Simulation summary

RhTa₅ [Cmmm, no. 65]; LDA; N(E) within ~0.2 eV of EF: 0.743 states/eV per atom
PtNi9 [P-6m2], no spin; PBEsol; energy with respect to the ferromagnetically initialized state: 61.08 meV per Ni atom
Se₃V₂ [P3̄1c, no. 163]; r2SCAN; mean atomic volume: 20.4 A^3/atom
MnPd₄Zr₃ [P4/mmm, no. 123]; PBEsol; enthalpy of formation: -0.57 eV per atom